Calculated properties

[r²SCAN] As2KO5Rb3 in Cm: calculated electronic band gap = 3.87 eV
[r²SCAN] Br2Cs2I4Pd in I4/mmm: calculated electronic band gap = 0.00 eV
[r²SCAN] MoOs3Si2 in P4/mmm: calculated electronic band gap = 0.00 eV
[HSE06] alphaII-O5PV: calculated electronic band gap = 3.63 eV